DFT results

When boron-doped 4H-SiC (P6_3mc) containing 1.0×10²¹ cm⁻³ of substitutional B_C (2.08% of that sublattice) (periodic array of neutral dopants, site beside 4 Si (quasi-cubic), at the undoped r2SCAN lattice, site symmetry 3m, no spin-orbit coupling) is calculated with LAK on r2SCAN geometries (remark: not checked against measurements; another form is close in energy, and other methods may prefer it), the Fermi level below the valence band edge is 0.103 eV and the Fermi level below the conduction band edge is 2.962 eV.
We ran TASK on r2SCAN geometries on Ge-site-doped SiGe (F-43m) with 3.7×10²⁰ Tl atoms per cm³ (1.56% of that sublattice) (ordered alloy, periodic array of neutral dopants, at the undoped r2SCAN lattice, no spin-orbit coupling) (remark: not checked against measurements) and found that its Fermi level below the valence band edge (undoped host with as many holes in rigid bands) is 0.213 eV and its density of states at the Fermi level (undoped host with as many holes in rigid bands) is 2.7e+21 per eV per cm³.
We ran r2SCAN on SiGe (F-43m) with Al on 1.56% of the Si sites (3.7×10²⁰ cm⁻³) (ordered alloy, periodic array of neutral dopants, at the undoped r2SCAN lattice, no spin-orbit coupling) (remark: not checked against measurements) and found that its Fermi level below the valence band edge (undoped host with as many holes in rigid bands) is 0.190 eV and its density of states at the Fermi level (undoped host with as many holes in rigid bands) is 3e+21 per eV per cm³.
When P-site-doped InP (F-43m) with 3.1×10²⁰ C atoms per cm³ (1.56% of that sublattice) (periodic array of neutral dopants, at the undoped r2SCAN+rVV10 lattice, no spin-orbit coupling) is calculated with LAK on r2SCAN geometries (remark: not checked against measurements), the Fermi level below the valence band edge (undoped host with as many holes in rigid bands) is 0.106 eV and the density of states at the Fermi level (undoped host with as many holes in rigid bands) is 4.4e+21 per eV per cm³.
When GaAs (F-43m) with Cd on 3.7% of the Ga sites (8.1×10²⁰ cm⁻³) (periodic array of neutral dopants, at the undoped r2SCAN lattice, no spin-orbit coupling) is calculated with TASK on r2SCAN geometries (remark: not checked against measurements), the Fermi level below the valence band edge (undoped host with as many holes in jellium) is 0.263 eV.
When 3C-SiC (F-43m) containing 3.0×10²¹ cm⁻³ of substitutional Al_Si (6.25% of the Si sublattice) (periodic array of neutral dopants, at the undoped r2SCAN lattice, no spin-orbit coupling) is calculated with TASK on r2SCAN geometries (remark: not checked against measurements), the Fermi level below the valence band edge (undoped host with as many holes in jellium) is 0.273 eV.
We ran r2SCAN on As-site-doped GaAs (F-43m) with 3.4×10²⁰ Ge atoms per cm³ (1.56% of that sublattice) (periodic array of neutral dopants, at the undoped r2SCAN lattice, no spin-orbit coupling) (remark: not checked against measurements) and found that its Fermi level below the valence band edge is 0.138 eV and its Fermi level below the conduction band edge is 1.023 eV.
We ran r2SCAN on 3C-SiC (F-43m) containing 3.0×10²¹ cm⁻³ of substitutional B_Si (6.25% of the Si sublattice) (periodic array of neutral dopants, at the undoped r2SCAN lattice, no spin-orbit coupling) (remark: not checked against measurements) and found that its Fermi level below the valence band edge is 0.258 eV and its Fermi level below the conduction band edge is 1.977 eV.
We ran r2SCAN on Al-substituted Ge (Fd-3m, dopant site fraction 3.12%, dopant density 1.4×10²¹ cm⁻³) (periodic array of neutral dopants, at the undoped r2SCAN lattice, no spin-orbit coupling, conduction band edge taken at L) (remark: not checked against measurements) and found that its Fermi level below the valence band edge (undoped host with as many holes in jellium) is 0.492 eV.
We ran r2SCAN on SiGe (F-43m) with In on 3.7% of the Si sites (8.7×10²⁰ cm⁻³) (ordered alloy, periodic array of neutral dopants, at the undoped r2SCAN lattice, no spin-orbit coupling) (remark: not checked against measurements; the Fermi level is uncertain) and found that its Fermi level below the valence band edge is 0.323 eV and its Fermi level below the conduction band edge is 0.909 eV.
We ran HSE06 on r2SCAN geometries on Si-site-doped SiGe (F-43m) with 8.7×10²⁰ Ga atoms per cm³ (3.7% of that sublattice) (ordered alloy, periodic array of neutral dopants, at the undoped r2SCAN lattice, no spin-orbit coupling) (remark: not checked against measurements) and found that its Fermi level below the valence band edge (undoped host with as many holes in jellium) is 0.334 eV.
When SiGe (F-43m) with a substitutional boron concentration of 1.5×10²¹ cm⁻³ (6.25% of the germanium sublattice) (ordered alloy, periodic array of neutral dopants, at the undoped r2SCAN lattice, no spin-orbit coupling) is calculated with r2SCAN (remark: not checked against measurements), the Fermi level below the valence band edge is 0.438 eV and the Fermi level below the conduction band edge is 1.179 eV.